First-principles data

## CaNiAgSi2 [I-4m2], on the lattice of CaNiCuSi2
HSE12s results
remark: without LO-TO splitting
ω_max(Γ): 464 cm^-1

## Sc3Se2SF3 [R32]
PET-MAD-S 1.6+D3(BJ) (machine-learned potential) results
remark: without LO-TO splitting
ω_max(Γ): 387 cm^-1